Computed values

r²SCAN run on AlScYN₃ (P1, No. 1), zirconium atom occupying a scandium lattice site (Zr_Sc) (site 2 of 2), 1/4 substitution finished: substitution energy = 0.43 eV
GGA-PBEsol run on Ge₃Si (P6₃mc, No. 186), arsenic atom occupying a germanium lattice site (As_Ge) (next to 1 Ge and 3 Si), (0001)-oriented, in-plane biaxial strain of -1.6%, 1 of 24 sites doped finished: substitution energy = 0.52 eV
LDA run on Sn₃CuO₄ (P4mm, No. 99), antimony atom occupying a tin lattice site (Sb_Sn) (site 3 of 3), 1/12 substitution (remark: doubtful: it includes the strain energy of another functional's geometry) finished: substitution energy = 0.27 eV
GGA-PBE run on Al₂Ga₃N₅ (I4̄m2, No. 119), silicon atom occupying a gallium lattice site (Si_Ga) (site 2 of 2), 1/15 substitution finished: substitution energy = 0.05 eV
GGA-PBE run on TiO₂ (I4₁/amd, No. 141), indium atom occupying a titanium lattice site (In_Ti), (001)-oriented, in-plane biaxial strain of +2.4%, 1 of 8 sites doped (remark: doubtful: it includes the strain energy of another functional's geometry) finished: substitution energy = 7.27 eV
GGA-PBE run on Nb₃CN₂ (P6̄m2, No. 187), tungsten atom occupying a niobium lattice site (W_Nb) (next to 3 C and 3 N), 1/12 substitution (remark: doubtful: it includes the strain energy of another functional's geometry) finished: substitution energy = 0.54 eV
LDA run on K2Be2AsP (P-6m2), Ge substituting for As, 1 in 4 (remark: doubtful: it includes the strain energy of another functional's geometry) finished: substitution energy = 2.03 eV
LDA run on Zn₂CdSe₃ (P3m1, No. 156), chlorine atom occupying a selenium lattice site (Cl_Se) (next to 3 Cd and 1 Zn), 1/12 substitution finished: substitution energy = 0.37 eV
SevenNet-l3i5 (machine-learned potential) run on Al₃Ti (C2/m, No. 12), scandium atom occupying a titanium lattice site (Sc_Ti), 1/6 substitution finished: substitution energy = 0.22 eV
SevenNet-0 (machine-learned potential) run on Al₅GaN₆ (P3m1, No. 156), carbon atom occupying a nitrogen lattice site (C_N) (site 5 of 6), 1/24 substitution finished: substitution energy = 3.26 eV
LDA run on Rb₃Cl₂Br (P6̄m2, No. 187), selenium atom occupying a bromine lattice site (Se_Br), 1/4 substitution (remark: doubtful: it includes the strain energy of another functional's geometry) finished: substitution energy = 3.62 eV
PET-OMat-S (machine-learned potential) run on NbTa₂N₃ (P6̄, No. 174), hafnium atom occupying a niobium lattice site (Hf_Nb), 1/6 substitution finished: substitution energy = -1.43 eV